r2SCAN+rVV10 run on K2PtSe2 (Immm), at 300 K finished: 50% thermal conductivity accumulation frequency at 100 nm grain size = 56 cm-1, 90% thermal conductivity accumulation frequency at 100 nm grain size = 118 cm-1